| Crystal | Space group | Functional | Result |
|---|---|---|---|
| (H3O)Br·H2O | P1 | optB86b-vdW | volume 12.0 Å³ per atom |
| tetragonal CaFe2AsP | P4/mmm | DFT (r2SCAN) | shear modulus 31 GPa; Young's modulus 81 GPa |
| Li3Fe2O5 | P-1 | r2SCAN+U | volume 8.8 Å³ per atom |
| cubic CrTcAl2 | Fm-3m | DFT (r2SCAN) | volume 14.1 Å³ per atom |